Computed values

With r2SCAN+rVV10, we obtain for PdHg(101) [P4/mmm] on top of ZnSnF<sub>6</sub>(11-20) [R-3] (remark: this method failed a lab check: work of separation) a work of separation of 0.360 J m⁻².